Computed values

When TaNbW4 (space group P-1) is calculated with r2SCAN meta-GGA, the isotropic aggregate VS is 2.710 km s⁻¹ and the Debye temperature ΘD from the average sound velocity is 354.1 K.

When orthorhombic C2Hf2SiZr2 (space group No. 63) is calculated with r2SCAN meta-GGA, the isotropic aggregate VS is 3.485 km s⁻¹ and the Debye temperature ΘD from the average sound velocity is 458.8 K.

We ran MACE-MPA-0 (machine-learned potential) on orthorhombic Ge3Ta3TiV2 (space group No. 38) and found that its isotropic aggregate VS is 2.933 km s⁻¹ and its Debye temperature ΘD from the average sound velocity is 390.5 K.

We ran r2SCAN meta-GGA on tetragonal Al2CoNi2Pt (space group No. 99) and found that its isotropic aggregate VS is 2.848 km s⁻¹ and its Debye temperature ΘD from the average sound velocity is 412.4 K.

When orthorhombic MnTiV2 (space group No. 71) is calculated with DFT (PBEsol), the isotropic aggregate VS is 2.859 km s⁻¹ and the Debye temperature ΘD from the average sound velocity is 409.9 K.

We ran PET-OMat-S (machine-learned potential) on monoclinic AgAu7Pd2Pt (space group No. 8) and found that its isotropic aggregate VS is 1.291 km s⁻¹ and its Debye temperature ΘD from the average sound velocity is 169.0 K.

We ran DFT (PBEsol) on cubic AsN3Zr4 (space group No. 221) and found that its isotropic aggregate VS is 4.058 km s⁻¹ and its Debye temperature ΘD from the average sound velocity is 557.3 K.

We ran PET-OMat-S (machine-learned potential) on orthorhombic Au3CuTiZr (space group No. 44) and found that its isotropic aggregate VS is 1.765 km s⁻¹ and its Debye temperature ΘD from the average sound velocity is 229.1 K.

When tetragonal CuFe2Ti2Zr (space group No. 107) is calculated with EAM (force field), the isotropic aggregate VS is 2.708 km s⁻¹ and the Debye temperature ΘD from the average sound velocity is 369.8 K.

We ran PET-MAD-S 1.6 (machine-learned potential) on La8Si7Ge (space group Cm) and found that its isotropic aggregate VS is 2.316 km s⁻¹ and its Debye temperature ΘD from the average sound velocity is 260.6 K.

We ran DFT (PBEsol) on orthorhombic Ge3Pd4Pt2 (space group No. 38) and found that its isotropic aggregate VS is 1.964 km s⁻¹ and its Debye temperature ΘD from the average sound velocity is 268.0 K.

We ran MACE-MPA-0+D3(BJ) (machine-learned potential) on Ga12Sn3Sb6Te2S (space group Fmm2) and found that its isotropic aggregate VS is 1.867 km s⁻¹ and its Debye temperature ΘD from the average sound velocity is 204.6 K.